DFT results

Within r²SCAN, LiC (No. 71) is found to have a maximum first-shell bond length around carbon of 1.252 Å.